Simulation summary

* amorphous InGaZnO4 (a-InGaZnO4), Zn atom (bonded to 5 O; 2.49 Å from the defect) at interstitial H (charge -1; as a hydroxyl; nearest metals Zn at 2.4 Å, Zn at 2.5 Å, Ga at 2.5 Å, Ga at 2.5 Å and In at 2.8 Å): r²SCAN (remark: such values missed their lab check; a learned potential made the glass; metals trap two of the electrons, and in HSE06 such forms are almost never as stable as charge +1) QCC C_Q for Zn-67 -17.0 MHz, electric field gradient asymmetry parameter 0.33